First-principles data

When the point defect As_Si (next to 2 Ge and 2 Sn) in ordered Sn₀.₃₇₅Ge₀.₃₇₅Si₀.₂₅ in Pmm2, no. 25 (1 of 8 replaced) is calculated with DFT-HSE06, the theoretical HOMO-LUMO gap is 0.000 eV.
When the point defect Nb_Sn in NaCl-type tin selenide (x_Nb = 25%) is calculated with r2SCAN0 (remark: doubtful: the moment doesn't fit the electron count, so bands are partly filled on this k-mesh), the theoretical HOMO-LUMO gap is 0.000 eV, the total magnetic moment per cell is 1.25 Bohr magnetons and the maximum spin magnetic moment on a single atom is 0.944 Bohr magnetons.
We ran r2SCAN+rVV10 on the point defect Re_Hg in cinnabar-type mercury selenide in P3₂21, no. 154 (1 of 12 replaced) (remark: doubtful: the moment doesn't fit the electron count, so bands are partly filled on this k-mesh) and found that its theoretical HOMO-LUMO gap is 0.000 eV.
We ran DFT-HSE06 on Ni substituting for Co (site 3 of 4) in Co8Ge3Si5 in R3 (1 in 16) and found that its theoretical HOMO-LUMO gap is 0.000 eV.
We ran HSE06@PBE on the point defect O_F in sellaite (magnesium fluoride) (-1% biaxial strain in the (001) plane, 1/16 doping) and found that its theoretical HOMO-LUMO gap is 4.310 eV, its total magnetic moment per cell is 1 Bohr magnetons and its maximum spin magnetic moment on a single atom is 0.510 Bohr magnetons.
We ran r2SCAN+rVV10 on the point defect Zn_Al in Al1 As1 In5 N5 in P3m1, no. 156 (1 of 4 replaced) (remark: doubtful: the moment doesn't fit the electron count, so bands are partly filled on this k-mesh) and found that its theoretical HOMO-LUMO gap is 0.000 eV.
When a neutral Si vacancy (site 2 of 5) in SnSi11 in P31m (36-atom cell) is calculated with DFT-PBEsol, the theoretical HOMO-LUMO gap is 0.000 eV.
We ran DFT-r2SCAN on the point defect V_Si (q = 0) in Ca1 H2 O5 Si1 Zn1 in Cc, no. 9 (periodic cell with 40 atoms) and found that its theoretical HOMO-LUMO gap is 1.474 eV.